According to r²SCAN, Na2H2S in I4/mmm has a principal component of the electric field gradient at the sodium site of 0.197 ×10²¹ V/m², a Na-site field-gradient asymmetry parameter of 0.00, a magnitude of the Na quadrupole coupling constant of 0.495 MHz, a highest NQR transition frequency for Na of 0.248 MHz, a principal component of the electric field gradient at the hydrogen site of 2.97 ×10²¹ V/m² and a H-site field-gradient asymmetry parameter of 0.00.
According to r²SCAN, ZnBe3O4 in I-42m has a principal component of the electric field gradient at the zinc site of 0.71 ×10²¹ V/m², a Zn-site field-gradient asymmetry parameter of 0.00, a magnitude of the Zn quadrupole coupling constant of 2.10 MHz, a highest NQR transition frequency for Zn of 0.631 MHz, a principal component of the electric field gradient at the oxygen site of -1.27 ×10²¹ V/m² and an O-site field-gradient asymmetry parameter of 0.74.
At the r2SCAN+rVV10 level, SrLa2SbN in P4/mmm shows a principal component of the electric field gradient at the nitrogen site of 2.44 ×10²¹ V/m², a N-site field-gradient asymmetry parameter of 0.00, a magnitude of the N quadrupole coupling constant of 1.21 MHz and a highest NQR transition frequency for N of 0.905 MHz.
According to r2SCAN+U, Mn3OF5 in P2/m has a principal component of the electric field gradient at the oxygen site of -10.1 ×10²¹ V/m², an O-site field-gradient asymmetry parameter of 0.03, a magnitude of the O quadrupole coupling constant of 6.27 MHz and a highest NQR transition frequency for O of 1.88 MHz.
At the r²SCAN level, PtCuAu2 in R3m shows a principal component of the electric field gradient at the copper site of -2.59 ×10²¹ V/m², a Cu-site field-gradient asymmetry parameter of 0.00, a magnitude of the Cu quadrupole coupling constant of 13.8 MHz and a highest NQR transition frequency for Cu of 6.89 MHz.
According to r²SCAN, V4GeC2P in P-6m2 has a principal component of the electric field gradient at the phosphorus site of -3.61 ×10²¹ V/m² and a P-site field-gradient asymmetry parameter of 0.00.
At the r2SCAN+rVV10 level, C20H30N2O6P2 in P-1 shows a principal component of the electric field gradient at the phosphorus site of -5.30 ×10²¹ V/m², a P-site field-gradient asymmetry parameter of 0.76, a principal component of the electric field gradient at the nitrogen site of -9.55 ×10²¹ V/m², a N-site field-gradient asymmetry parameter of 0.25, a magnitude of the N quadrupole coupling constant of 4.72 MHz and a highest NQR transition frequency for N of 3.84 MHz.
According to r²SCAN, SrMg2In9 in P4/mmm has a principal component of the electric field gradient at the strontium site of 1.33 ×10²¹ V/m², a Sr-site field-gradient asymmetry parameter of 0.00, a magnitude of the Sr quadrupole coupling constant of 9.80 MHz, a highest NQR transition frequency for Sr of 1.63 MHz, a principal component of the electric field gradient at the magnesium site of -0.08 ×10²¹ V/m² and a Mg-site field-gradient asymmetry parameter of 0.00.
According to r²SCAN, Li4Sn3S8 in R-3m has a principal component of the electric field gradient at the tin site of 6.17 ×10²¹ V/m² and a Sn-site field-gradient asymmetry parameter of 0.02.
At the r²SCAN level, SrCaAg2P2 in P-3m1 shows a principal component of the electric field gradient at the strontium site of -0.63 ×10²¹ V/m², a Sr-site field-gradient asymmetry parameter of 0.00, a magnitude of the Sr quadrupole coupling constant of 4.65 MHz, a highest NQR transition frequency for Sr of 0.776 MHz, a principal component of the electric field gradient at the calcium site of 0.129 ×10²¹ V/m² and a Ca-site field-gradient asymmetry parameter of 0.00.
According to r²SCAN, Ac(OH)3 in P63/m has a principal component of the electric field gradient at the hydrogen site of 4.61 ×10²¹ V/m², a H-site field-gradient asymmetry parameter of 0.01, a magnitude of the H quadrupole coupling constant of 0.319 MHz and a highest NQR transition frequency for H of 0.240 MHz.
At the r²SCAN level, Zr3Au4Ga2 in C2/m shows a principal component of the electric field gradient at the gallium site of 9.49 ×10²¹ V/m², a Ga-site field-gradient asymmetry parameter of 0.16, a magnitude of the Ga quadrupole coupling constant of 39.3 MHz and a highest NQR transition frequency for Ga of 19.7 MHz.
At the r²SCAN level, Cs2CdV2O6Cl2 in Cm shows a principal component of the electric field gradient at the vanadium site of -3.40 ×10²¹ V/m², a V-site field-gradient asymmetry parameter of 0.97, a magnitude of the V quadrupole coupling constant of 4.28 MHz and a highest NQR transition frequency for V of 0.824 MHz.
According to r2SCAN+rVV10, (NH4)2C4O4 in P21/c has a principal component of the electric field gradient at the nitrogen site of 0.179 ×10²¹ V/m², a N-site field-gradient asymmetry parameter of 0.99, a magnitude of the N quadrupole coupling constant of 0.089 MHz and a highest NQR transition frequency for N of 0.088 MHz.
According to r2SCAN+U, Pr2CoTiO6 in P21/c has a principal component of the electric field gradient at the cobalt site of 10.5 ×10²¹ V/m², a Co-site field-gradient asymmetry parameter of 0.30, a magnitude of the Co quadrupole coupling constant of 106 MHz, a highest NQR transition frequency for Co of 22.6 MHz, a principal component of the electric field gradient at the titanium site of 0.77 ×10²¹ V/m² and a Ti-site field-gradient asymmetry parameter of 0.82.
At the r²SCAN level, GaTiTaO6 in P42nm shows a principal component of the electric field gradient at the gallium site of -1.43 ×10²¹ V/m², a Ga-site field-gradient asymmetry parameter of 0.56, a magnitude of the Ga quadrupole coupling constant of 5.92 MHz, a highest NQR transition frequency for Ga of 3.11 MHz, a principal component of the electric field gradient at the titanium site of 1.79 ×10²¹ V/m² and a Ti-site field-gradient asymmetry parameter of 0.61.
According to r2SCAN+rVV10, Tl2TiCl4F2 in C2/m has a principal component of the electric field gradient at the thallium site of -3.43 ×10²¹ V/m², a Tl-site field-gradient asymmetry parameter of 0.85, a principal component of the electric field gradient at the titanium site of -9.85 ×10²¹ V/m², a Ti-site field-gradient asymmetry parameter of 0.01, a magnitude of the Ti quadrupole coupling constant of 58.8 MHz and a highest NQR transition frequency for Ti of 12.6 MHz.
At the r²SCAN level, trigonal Li2ZrF6 shows a principal component of the electric field gradient at the lithium site of -0.021 ×10²¹ V/m², a Li-site field-gradient asymmetry parameter of 0.00, a magnitude of the Li quadrupole coupling constant of 0.020 MHz, a highest NQR transition frequency for Li of 0.010 MHz, a principal component of the electric field gradient at the zirconium site of -2.29 ×10²¹ V/m² and a Zr-site field-gradient asymmetry parameter of 0.00.
According to r2SCAN+rVV10, Cs2GeTe4 in Pnma has a principal component of the electric field gradient at the cesium site of -4.07 ×10²¹ V/m², a Cs-site field-gradient asymmetry parameter of 0.79, a magnitude of the Cs quadrupole coupling constant of 0.337 MHz, a highest NQR transition frequency for Cs of 0.067 MHz, a principal component of the electric field gradient at the germanium site of -7.01 ×10²¹ V/m² and a Ge-site field-gradient asymmetry parameter of 0.54.
At the r²SCAN level, BaCo2Sn8 in Cccm shows a principal component of the electric field gradient at the barium site of 5.10 ×10²¹ V/m², a Ba-site field-gradient asymmetry parameter of 0.20, a magnitude of the Ba quadrupole coupling constant of 29.1 MHz, a highest NQR transition frequency for Ba of 14.7 MHz, a principal component of the electric field gradient at the cobalt site of 1.83 ×10²¹ V/m² and a Co-site field-gradient asymmetry parameter of 0.69.
At the r2SCAN+rVV10 level, Tl6TeS2 in P31m shows a principal component of the electric field gradient at the tellurium site of -8.69 ×10²¹ V/m², a Te-site field-gradient asymmetry parameter of 0.00, a principal component of the electric field gradient at the sulfur site of -0.71 ×10²¹ V/m², a S-site field-gradient asymmetry parameter of 0.00, a magnitude of the S quadrupole coupling constant of 1.19 MHz and a highest NQR transition frequency for S of 0.595 MHz.
According to r²SCAN, AlNb3(AsO4)6 in R3 has a principal component of the electric field gradient at the aluminum site of 0.033 ×10²¹ V/m², an Al-site field-gradient asymmetry parameter of 0.00, a magnitude of the Al quadrupole coupling constant of 0.118 MHz and a highest NQR transition frequency for Al of 0.035 MHz.
At the r2SCAN+U level, Mg2SnVO6 in P1 shows a principal component of the electric field gradient at the tin site of 7.34 ×10²¹ V/m², a Sn-site field-gradient asymmetry parameter of 0.25, a principal component of the electric field gradient at the vanadium site of 7.03 ×10²¹ V/m², a V-site field-gradient asymmetry parameter of 0.14, a magnitude of the V quadrupole coupling constant of 8.84 MHz and a highest NQR transition frequency for V of 1.89 MHz.
According to r2SCAN+U+rVV10, Mn(H2PO4)2·2H2O in P21/c has a principal component of the electric field gradient at the manganese site of 0.83 ×10²¹ V/m², a Mn-site field-gradient asymmetry parameter of 0.64, a magnitude of the Mn quadrupole coupling constant of 6.65 MHz, a highest NQR transition frequency for Mn of 1.87 MHz, a principal component of the electric field gradient at the phosphorus site of 3.42 ×10²¹ V/m² and a P-site field-gradient asymmetry parameter of 0.85.
At the r2SCAN+rVV10 level, Cs2ThPuS4 in P2/m shows a principal component of the electric field gradient at the thorium site of 15.7 ×10²¹ V/m², a Th-site field-gradient asymmetry parameter of 0.61, a magnitude of the Th quadrupole coupling constant of 1179 MHz and a highest NQR transition frequency for Th of 332 MHz.
According to r2SCAN+U+rVV10, CsCu2TcBr8 in C2/m has a principal component of the electric field gradient at the cesium site of 6.58 ×10²¹ V/m², a Cs-site field-gradient asymmetry parameter of 0.16, a magnitude of the Cs quadrupole coupling constant of 0.545 MHz, a highest NQR transition frequency for Cs of 0.117 MHz, a principal component of the electric field gradient at the copper site of -1.90 ×10²¹ V/m² and a Cu-site field-gradient asymmetry parameter of 0.94.
At the r²SCAN level, WAlB MAB phase shows a principal component of the electric field gradient at the boron site of 0.28 ×10²¹ V/m², a B-site field-gradient asymmetry parameter of 0.95, a magnitude of the B quadrupole coupling constant of 0.274 MHz and a highest NQR transition frequency for B of 0.157 MHz.
According to r²SCAN, LaIr2SnP in P4/nmm has a principal component of the electric field gradient at the phosphorus site of -1.93 ×10²¹ V/m² and a P-site field-gradient asymmetry parameter of 0.00.
At the r²SCAN level, Ga2AlN3 in Imm2 shows a principal component of the electric field gradient at the gallium site of -0.35 ×10²¹ V/m², a Ga-site field-gradient asymmetry parameter of 0.63, a magnitude of the Ga quadrupole coupling constant of 1.46 MHz, a highest NQR transition frequency for Ga of 0.779 MHz, a principal component of the electric field gradient at the aluminum site of 0.26 ×10²¹ V/m² and an Al-site field-gradient asymmetry parameter of 0.06.
According to r²SCAN, Rh4Ge3Sb in Pm has a principal component of the electric field gradient at the antimony site of -13.7 ×10²¹ V/m², a Sb-site field-gradient asymmetry parameter of 0.07, a magnitude of the Sb quadrupole coupling constant of 180 MHz and a highest NQR transition frequency for Sb of 53.8 MHz.
At the r²SCAN level, Ti2RuPt in Cmcm shows a principal component of the electric field gradient at the titanium site of 1.36 ×10²¹ V/m², a Ti-site field-gradient asymmetry parameter of 0.49, a magnitude of the Ti quadrupole coupling constant of 8.11 MHz, a highest NQR transition frequency for Ti of 1.69 MHz, a principal component of the electric field gradient at the ruthenium site of 1.33 ×10²¹ V/m² and a Ru-site field-gradient asymmetry parameter of 0.37.
At the r²SCAN level, LaCuMg2Se4 in Cmcm shows a principal component of the electric field gradient at the lanthanum site of -8.51 ×10²¹ V/m², a La-site field-gradient asymmetry parameter of 0.34, a magnitude of the La quadrupole coupling constant of 42.4 MHz, a highest NQR transition frequency for La of 8.97 MHz, a principal component of the electric field gradient at the copper site of 1.11 ×10²¹ V/m² and a Cu-site field-gradient asymmetry parameter of 0.47.